Calculations on NaCaTmS3 [C2/m] with r2SCAN+rVV10 yield a bulk modulus of 60 GPa.
With r²SCAN, we obtain for the (110) surface plane of HgGa2GeP4 [Pmn2_1] a valence band maximum below the vacuum level of 5.36 eV.
Calculations on Mg3InP3 [R3m] with ensemble Monte Carlo (on r2SCAN's valleys corrected by HSE06) yield a transient electron drift velocity averaged over the initial 50 nm at 100 kV/cm of 2.43 10⁷ cm/s and an electron drift velocity vd at E = 100 kV/cm of 1.06 10⁷ cm/s.
With r2SCAN+rVV10, we obtain for KAl2GeAs [P2_1/c] a phononic thermal conductivity κph parallel to the crystallographic a axis at 300 K from the BTE at the r2SCAN level of 2.75 W/(m·K), a κ_lat,b (300 K, BTE, r2SCAN) of 6.58 W/(m·K), a lattice thermal conductivity κL in the c direction at 300 K from the phonon BTE with the r2SCAN functional of 7.10 W/(m·K), a r2SCAN BTE mean free path Λ50 at 50% thermal conductivity accumulation at 300 K of 27.9 nm, an isotopically pure average lattice thermal conductivity at 300 K (r2SCAN, BTE) of 5.57 W/(m·K) and a four-phonon contribution to the total scattering rate of heat-carrying phonons at 300 K (BTE, r2SCAN) of 10.2 %.
Calculations on the (01-11) surface plane of Mg6Pd3Sn [P-3m1] with r²SCAN yield a work function of 3.75 eV.
Calculations on Al3Ge [Pmma] with r²SCAN yield a root-mean-square Fermi speed ⟨v_F²⟩^(1/2) of 9.55 10⁵ m/s, an ωp (E ∥ a) of 7.65 eV, an unscreened plasma frequency along b of 7.55 eV and an ωp,c of 4.48 eV.
With r2SCAN+rVV10, we obtain for KNbTe2 [R3m] a formation energy from the elements of -0.79 eV/atom.
With r2SCAN+rVV10, we obtain for MgAl2GeSe2 [I-4m2] a formation energy from the elements of -0.74 eV/atom.